When MgIn₇La₄Pt₂Li₂ [P1] is calculated with hybrid DFT (HSE06) (remark: doubtful: it includes the strain energy of another functional's geometry), the energy of mixing from Mg4La2PtLi and In4La2PtLi in the Amm2 structure is -10.48 meV/atom.